DFT results

According to r²SCAN, CaMgAuIn (space group Cmc21) has a states at the Fermi level of 0.41 per eV per atom.
According to r²SCAN, Au3Ge2 (space group P-1) has a states at the Fermi level of 0.30 per eV per atom.
At the r2SCAN+rVV10 level, BaNiPuSe3 (space group Cmcm) shows a states at the Fermi level of 0.54 per eV per atom.
At the r²SCAN level, Y2Zn5Ga3 (space group Ibam) shows a states at the Fermi level of 0.31 per eV per atom.
At the r²SCAN level, ErRuGa3 (space group Pm-3m) shows a states at the Fermi level of 0.31 per eV per atom.
According to r²SCAN, La2Pt8As (space group Amm2) has a states at the Fermi level of 0.41 per eV per atom.
At the r²SCAN level, Mg2ZrPd (space group Cmcm) shows a states at the Fermi level of 0.61 per eV per atom.
At the r²SCAN level, Cr3Ni12Zn (space group P4/mmm) shows a states at the Fermi level of 0.94 per eV per atom.
According to r²SCAN, Fe3Ni3Pt2 (space group Pmmm) has a states at the Fermi level of 0.46 per eV per atom.
At the r²SCAN level, Co7Ir3 (space group C2/m) shows a states at the Fermi level of 0.82 per eV per atom.
According to r²SCAN, PdCd2In (space group P6_3/mmc) has a states at the Fermi level of 0.25 per eV per atom.
At the r²SCAN level, Sc6As2P3S (space group C2/m) shows a states at the Fermi level of 0.17 per eV per atom.
At the r²SCAN level, MgPt3 (space group Cmmm) shows a states at the Fermi level of 0.72 per eV per atom.
At the r²SCAN level, YRhP (space group P-6m2) shows a states at the Fermi level of 0.53 per eV per atom.
At the r²SCAN level, Ca4Ag3Au (space group P4/mmm) shows a states at the Fermi level of 0.77 per eV per atom.
According to r²SCAN, Au9Zn4 (space group I4/m) has a states at the Fermi level of 0.27 per eV per atom.
At the r²SCAN level, YZr2Ni (space group P4mm) shows a states at the Fermi level of 0.72 per eV per atom.
According to r²SCAN, Sr2AmRuO6 (space group P21/c) has a states at the Fermi level of 0.093 per eV per atom.
According to r²SCAN, Hf5Co4In (space group P4/mmm) has a states at the Fermi level of 0.49 per eV per atom.
At the r²SCAN level, SrGaTeO6 (space group P-31c) shows a states at the Fermi level of 0.86 per eV per atom.
According to r²SCAN, RuSb2O6 (space group P42/mnm) has a states at the Fermi level of 0.32 per eV per atom.
At the r²SCAN level, Ti5TaC6 (space group C2/m) shows a states at the Fermi level of 0.18 per eV per atom.
According to r²SCAN, Gd7Pd3 (space group P63mc) has a states at the Fermi level of 0.64 per eV per atom.
According to r2SCAN+rVV10, B2 erbium antimonide has a states at the Fermi level of 0.46 per eV per atom.
At the r²SCAN level, Hf3TiRh2 (space group P4mm) shows a states at the Fermi level of 0.64 per eV per atom.
According to r²SCAN, BaPt2Zn5 (space group Immm) has a states at the Fermi level of 0.45 per eV per atom.
At the r²SCAN level, Sc4AgZn3 (space group R-3m) shows a states at the Fermi level of 0.71 per eV per atom.
According to r²SCAN, Y2Fe3Al14 (space group P63/mmc) has a states at the Fermi level of 0.39 per eV per atom.
According to r²SCAN, MnRh3Pt (space group P2_1/m) has a states at the Fermi level of 1.10 per eV per atom.
At the r2SCAN+rVV10 level, Sr2CuSbP (space group Cmc2_1) shows a states at the Fermi level of 0.36 per eV per atom.
At the r2SCAN+rVV10 level, Mn2CrSe6 (space group C2/m) shows a states at the Fermi level of 0.27 per eV per atom.
At the r²SCAN level, Y3RuSn3 (space group C2/m) shows a states at the Fermi level of 0.63 per eV per atom.